- PtAl2 in Fm-3m, fluorite-type structure, in shear on (001) along [100], other stresses relaxed: r²SCAN (remark: past the first instability in r2SCAN) volume change (at 9.6% shear strain) -0.3 %, volume change (at 10.5% shear strain) -0.4 %, volume change (at 14% shear strain) -1.1 %
- GaAs in F-43m, ordered alloy with B on 1 of 8 Ga sites, neutral Ga7BAs8 cell of symmetry F-43m, in shear on (111) along [11-2], other stresses relaxed: r²SCAN volume change (at 1.4% shear strain) 0.0 %, volume change (at 3.5% shear strain) 0.0 %, volume change (at 7% shear strain) -0.1 %, volume change (at 10.5% shear strain) -0.2 %, volume change (at 14% shear strain) -0.3 %, volume change (at 17.5% shear strain) -0.5 %